Simulation summary

Calculations on the Hf(N(CH3)2)4·CH3OH reactant complex preceding gas-phase protolysis to Hf(N(CH3)2)3(CH3O) + HN(CH3)2 (singlet) with ωB97M-V//ωB97X-D3(BJ) (remark: not checked against measurements) yield an enthalpy relative to the separated reactants at 298 K of -48.8 kJ mol⁻¹. Calculations on a metal-ferroelectric-metal stack of (001)-oriented P4mm PbZr0.5Ti0.5O3 and Pt(001) electrodes at zero bias (16 cation planes thick, ending in (Zr,Ti)O2 below and PbO above, ordered alloy, fcc Pt strained to fit the film, abrupt single-domain model, polarized toward the top interface) with r²SCAN+rVV10 (remark: not checked against measurements) yield a bulk-normalized out-of-plane polarization at the film's midplane of 99 %. Calculations on Ta/W(110) (single adatom, 1.5% biaxial tensile strain) with transition-state theory on RPBE with r²SCAN+rVV10's prefactor (remark: not checked against measurements) yield a hopping rate per path in the easiest direction at 25 °C of 0.40 s⁻¹, a hopping rate per path in the easiest direction at 100 °C of 130 s⁻¹, a hopping rate per path in the easiest direction at 250 °C of 99000 s⁻¹ and a hopping rate per path in the easiest direction at 400 °C of 3.9e+06 s⁻¹. Calculations on indium diffusion by exchange with a vacancy in palladium silicide (Pd2Si) (space group P-62m, #189) (on Pd's site, paired with a vacancy of Pd) with optB86b-vdW on r²SCAN geometries (remark: the same calculation in r2SCAN missed its lab check) yield an activation energy of diffusion at a fixed vacancy concentration of 1.05 eV. Calculations on one W adatom on the Al(111) surface biaxially compressed by 3% with RPBE (remark: not checked against measurements; the adatom is metastable, as it's lower once it enters or rearranges the surface) yield an E_d (hopping, easiest direction) of 0.511 eV. Calculations on O diffusion into the Ru(10-10) surface (the most weakly bound atom of an adsorbed layer of 14.4 O atoms/nm² (10 per cell), with the others left on the surface, from its most stable site up to 2.15 Å deep to that 2.15 to 4.3 Å deep) with RPBE on rescaled rev-vdW-DF2 geometries (remark: not checked against measurements) yield an overall barrier height excluding zero-point energy of 2.14 eV. Calculations on a single Mn atom adsorbed at the B step edge (triangular microfacet) of Mg(0001) with transition-state theory on RPBE with r²SCAN+rVV10's prefactor (remark: the same calculation in r2SCAN+rVV10 missed its lab check on barriers; only a scale, as the barrier is under 3 kT) yield an on-terrace surface-diffusion hopping rate per path at 25 °C of 6.5e+11 s⁻¹, an on-terrace surface-diffusion hopping rate per path at 100 °C of 7.1e+11 s⁻¹, an on-terrace surface-diffusion hopping rate per path at 250 °C of 7.9e+11 s⁻¹ and an on-terrace surface-diffusion hopping rate per path at 400 °C of 8.4e+11 s⁻¹. Calculations on an O atom (bonded to 3 Ga; 2.50 Å from the defect) at an O vacancy with one H 2.4 Å away (charge -1; as H on metal; the missing O was bonded to 4 Ga; the metals nearest to the vacant site are Ga at 1.2 Å, Ga at 1.5 Å, Ga at 3.2 Å, Ga at 3.4 Å and Ga at 3.4 Å) in Ga2O3 in the amorphous state with LAK on r²SCAN geometries (remark: such values missed their lab check; a learned potential made the glass; metals trap two of the electrons) yield a ¹⁷O C_Q of 5.48 MHz. With r²SCAN+rVV10, we obtain for one H2O molecule in amorphous SnO2 (at one cell's lowest site, centred 2.27 Å from the nearest atom of the undisturbed glass, closest contact H to O 1.40 Å, at rest) (remark: a learned potential made the glass; for the intact gas, which may also react with the glass) a total Bader charge of the molecule of 0.00 e, a bond length (maximum over the molecule's bonds) of 1.060 Å, a maximum atomic displacement of the glass of 0.27 Å and a glass strain energy of 0.81 eV. With HSE06-D3(BJ)//r²SCAN+rVV10, we obtain for the reaction Hf(CH3COO)* + 3 F* → Hf vacancy + HfF3(CH3COO)(g) at a top Hf atom (originally bonded to 6 F; already out on the surface, 6.3 Å from its lattice site) on m-HfO2(-111) fluorinated to 18.3 F per nm² (in a rebuilt form of the surface, 1.31 nm² cell) (remark: not checked against measurements; the surface has many rebuilt forms, and lower ones may exist; the surface is metastable, as it has a lower form) a desorption energy of the etching product of 3.11 eV. With HSE06-D3//r²SCAN+rVV10, we obtain for WF6 adsorbed on fluorinated bixbyite Y2O3(111), with 9.3 F per nm² (coverage 0.52 per nm², intact) (remark: not checked against measurements; one of several forms of this termination) an adsorbate binding energy E_b (more negative = stronger binding) of -2.38 eV. Calculations on the reaction Ga-O + CH3OH → Ga-OCH3 + H-O of one molecule with one Ga-O bond in InGaZnO4 in the amorphous state (at one 1.86 Å bond picked as typical, with the attacked Ga bonded to 5 O, and the leaving O to 2 Ga, 1 In and 1 Zn at angles of 91°, 100° and 158° to the bond) with PBE0-D3(BJ) on r²SCAN+rVV10 geometries (remark: the same calculation in r2SCAN+rVV10 missed its lab check on reaction energies; a learned potential made the glass; other bonds change too; the search is unsure in glasses with a metal; the attacked bond doesn't fully break; includes a lasting rearrangement of the glass) yield a ΔE_rxn (vs. free molecule + empty glass, negative = favourable) of 2.23 eV. With DFT-LDA, we obtain for monolayer ZrOI2 in the NbOI2 structure (relaxed from a polar start) (remark: not checked against measurements; it has no polar well) a valence-band maximum (VBM) vs. vacuum above the slab of -5.797 eV and an E_CBM − E_vac (top side) of -4.980 eV. With HSE, we obtain for a near-interface N dangling bond back-bonded to two Si and one Ga for Si3N4 on polar GaN faces (1.3 Å into the amorphous Si3N4 from interface 1, the Ga face, (0001), of GaN against Si3N4) (remark: one site in one model; the carrier is trapped on other atoms nearby) a net spin magnetic moment in charge state 0 of 1 Bohr magnetons, a nearest-neighbour distance of the N atom (N–Si), q = 0 of 1.744 Å, a net atomic charge on the N atom from IAO population analysis, charge state 0 of -1.00 e and a Hirshfeld spin population of the most spin-polarized atom, N, charge state 0 of 0.67 Bohr magnetons. Calculations on beryllium diffusion by exchange with a vacancy in silver (Ag) (space group Fm-3m, #225) (on Ag's site, paired with a vacancy of Ag) with PBEsol on r²SCAN geometries (remark: the same calculation in r2SCAN missed its lab check on differences between solutes) yield an activation energy for diffusion including vacancy formation, thermal equilibrium vacancies of 1.39 eV and an activation energy of diffusion at a fixed vacancy concentration of 0.40 eV. Calculations on the surface reaction SiH4_ad → SiH3_ad + H_ad on Si-terminated WSi2(112) (tetragonal phase) in the presence of 6.4 coadsorbed Br per nm² (1.24 nm² cell) with harmonic transition-state theory on RPBE//rev-vdW-DF2 (remark: the layer has a lower arrangement that the search missed; the surface itself rearranges) yield a log₁₀ of the reaction probability per gas-surface collision at 300 °C, without blocking by the layer of -17.5.